First-principles data

formula & space group & case & theory & remark & result \\
\hline
amorphous gallium zinc oxide with an atomic Ga:Zn ratio of 5:1 & - & O atom (neighbours Ga at 1.81 Å (which has 4 O), Zn at 1.88 Å (3 O), Zn at 1.96 Å (4 O)), pristine structure from quench run 6, 1 eV line broadening, absolute energy scale set by the measured peak of ZnO & r2SCAN with half a core hole & such values missed their lab check; a learned potential made the glass & X-ray absorption onset E_onset at the O K edge (0.25 Mb criterion) 532.44 eV; O K-edge XAS intensity-weighted average energy (IWAE, 528–548 eV) 539.30 eV; O K-edge XAS peak position (1st of 4 peaks) 534.3 eV; O K-edge absorption peak energy (2nd of 4 peaks) 536.2 eV; energy of the 3rd of 4 peaks in the O K-edge XAS spectrum 540.6 eV; 4th peak energy in O K-XANES (of 4 peaks) 545.8 eV \\
CH3N(CH2)CH2CH2N(CH3)CH3 adsorbed on Co/Si-terminated CoSi2(110) & - & - & rev-vdW-DF2 & - & minimum adsorbate–surface C–Si distance 1.93 Å; minimum adsorbate–surface N–Si distance 2.16 Å; longest C–N bond in the adsorbed species 1.49 Å; d(C–C) in the adsorbate 1.52 Å \\
Te-doped β-Ga2O3 (C2/m, 4.17% of Ga sites substituted, 1.6×10²¹ cm⁻³) & - & ordered neutral dopants, site CN = 6 (O neighbors), undoped-host lattice (r2SCAN), site sym. m, w/o SOC & r²SCAN & not checked against measurements; another form is close in energy, and other methods may prefer it & mean energy of the majority-spin Te p level in the conduction band (above the valence band edge) 5.56 eV; bottom of the majority-spin Te p level in the conduction band (above the valence band edge) 5.15 eV; top of the majority-spin Te p level in the conduction band (above the valence band edge) 6.22 eV; filling of the majority-spin Te p level in the conduction band 0.0 %; share on Te of the majority-spin Te p level in the conduction band 36 % \\
added carbon atom in amorphous Ta50Si20N30 & - & one cell, most favorable site, Ta–2.11/2.11/2.19/2.25/2.43/2.44 Å, ZPE neglected & PBEsol on rescaled r2SCAN geometries & not checked against measurements; a learned potential made the glass & E_sol per atom at the most stable site, diamond reference -0.73 eV \\
hydrogen interstitial (H_i) in amorphous In-Zn oxide with In:Zn = 5:1 & - & model 7 (174 atoms/cell), Fermi level at EC, reservoir ½H2 & DD-PBE0 & a learned potential made the glass; the activation energy is too high, to judge by measurements & formation plus migration energy for long-range diffusion, from the lowest-energy site, charge state +1 -0.07 eV \\
AlN(10-10) with 1 ML NH2 atop surface Al and 1 ML H atop surface N (one per site) & - & band of the Al-N stretch of NH2 bonded to Al and Hf (one mode per cell) at the reacting site after the step N-H* + Hf(NMe2)4 → N-Hf(NMe2)3* + HNMe2, 0.9 nm² surface cell & PBEsol & not checked against measurements; the product may have lower forms & integrated IR absorption intensity per cell, polarised along the surface normal 17 km/mol \\
glassy HfSiO4 & - & reaction Si-O + HCl → Si-Cl + H-O of one molecule with one Si-O bond, representative scissile bond of 1.62 Å, attacked Si center 4-fold coordinated by O, departing O 2-fold by Si with a bond angle of 138° & r2SCAN on r2SCAN+rVV10 geometries & barely checked against measurements; a learned potential made the glass; other bonds change too; probably about 0.2 eV too low, to judge by coupled cluster on molecules; the search is unsure in glasses with a metal; the attacked bond doesn't fully break & energy of the transition state with respect to the separated reactants (free molecule and glass) 2.11 eV \\
anatase titania & - & point defect Bi_{Ti}, charge 0, spin 1/2, about D2d symmetry, nucleus: Ti with 6 O at 1.88 to 1.99 Å, 6.19 Å from the atom with the most spin, mean of 4 alike & HSE06 & this charge is never the stable one & principal titanium-47 hyperfine parameter closest to zero -1.58 MHz; intermediate-magnitude principal value of the ⁴⁷Ti hyperfine tensor -1.70 MHz; largest-magnitude principal value of the ⁴⁷Ti hyperfine tensor -2.18 MHz; core contribution to A_iso(⁴⁷Ti) 0.09 MHz \\
titanium monosilicide & Pnma, #62 & point defect Br_{i}, Br pushes one Si aside and takes its lattice position, HBr/H2 atmosphere at 1 bar of each gas, barring compound formation & RPBE on rescaled r2SCAN geometries & not checked against measurements; the lowest interstitial has a host atom off its site, which may take a high barrier to reach; in the undisturbed crystal it would dissolve less, bind to vacancies more strongly and perhaps move faster; the small cell strains the interstitial, raising its energy & base-10 logarithm of the solid solubility of bromine at 100 °C in atoms per matrix atom -99.6; base-10 logarithm of the solid solubility of bromine at 400 °C in atoms per matrix atom -57.5; base-10 logarithm of the solid solubility of bromine at 800 °C in atoms per matrix atom -37.9 \\
InAlP2 & P-4m2 & interstitial Mo & r2SCAN with HSE06 band edges & a lower state may be missing; such peaks were too low in GaN & Eem (radiative h⁺ capture, initial charge 0) 0.98 eV \\
TiSi2 & Cmcm & Ni migration by the interstitial mechanism, axes a < c < b & r²SCAN & - & Bader charge of Ni in the lowest-energy configuration -1.84 e; magnetic moment of the nickel atom in the minimum-energy configuration 0 Bohr magnetons; relaxation volume Ω_rel of the lowest-energy state 13.8 Å³; shortest Ni-Si distance in the lowest-energy state 2.12 Å \\
amorphous indium zinc oxide with an atomic In:Zn ratio of 1:2 & - & O atom (neighbours Zn at 1.94 Å (which has 5 O), In at 2.08 Å (6 O), In at 2.08 Å (5 O); 3.18 Å from the defect) at an O vacancy holding one H (charge -1; as H on metal; the missing O was bonded to 3 Zn; nearest metals Zn at 1.7 Å, Zn at 1.7 Å, Zn at 2.8 Å, Zn at 3.1 Å and In at 3.1 Å) & HSE06 ΔSCF on r2SCAN geometries & not checked against measurements; a learned potential made the glass; it may ionize in a larger cell; metals trap two of the electrons, and in HSE06 such forms are almost never as stable as charge +1; includes a lasting rearrangement of the glass; without the cell's charged background, about 0.2 eV higher per unit of positive charge & EB(O 1s) − ⟨EB(O 1s, defect-free film)⟩ -0.61 eV \\
substitutional rhodium impurity on a host site 0.7 Å below the stepped (321) face of molybdenum & - & - & rev-vdW-DF2 & - & height h of Rh above the top atoms of the bare surface -0.84 Å; off-site displacement of Rh 0.09 Å; distance from the rhodium atom to its nearest molybdenum neighbor 2.56 Å; Bader charge on Rh -0.82 e; largest atomic displacement in the host lattice 0.06 Å \\
hydroxylated m-HfO2(-111) with 2.3 terminal and 2.3 bridging OH groups per nm² & - & band of the O-H stretch of weakly hydrogen-bonded OH bonded to two Hf (one mode per cell) at the reacting site after the step O-H* + SiH3(NSi2H6) → O-SiH3* + disilazane, 1.3 nm² surface cell & PBEsol & such values missed their lab check in r2SCAN+rVV10; the product may have lower forms & band position (harmonic approximation) 3408 cm-1 \\
amorphous In-Ga-Zn oxide (In:Ga:Zn = 2:1:2) & - & O atom (bonded to 2 In and 1 Zn; 2.79 Å from the defect) at an O vacancy with one H 2.1 Å away (charge -1; as H on metal; the missing O was bonded to 3 In and 1 Zn; the metals nearest to the vacant site are Zn at 1.7 Å, In at 1.7 Å, In at 2.1 Å, In at 2.6 Å and Zn at 3.6 Å) & r²SCAN & not checked against measurements; a learned potential made the glass; it may ionize in a larger cell; metals trap two of the electrons, and in HSE06 such forms are almost never as stable as charge +1; without the cell's charged background, about 0.2 eV higher per unit of positive charge; with the core hole its sign may differ & initial-state chemical shift of the O 1s binding energy from its mean in the defect-free film -0.31 eV; change in the atom's initial-state O 1s binding energy on introducing the defect -0.01 eV \\
zinc-blende AlP & F-43m & Fe on Al's site, neutral, 5 unpaired electrons, 1e20 defects/cm³ & PBEsol (partly with r2SCAN force constants) + T-matrix and Boltzmann transport & the same calculation in r2SCAN missed its lab check; leaves out scattering by the defect's spin or reorientation & lattice thermal conductivity κL at 200 K 80.6 W m⁻¹ K⁻¹; lattice thermal conductivity κL at 400 K 40.6 W m⁻¹ K⁻¹; lattice thermal conductivity κL at 600 K 27.2 W m⁻¹ K⁻¹ \\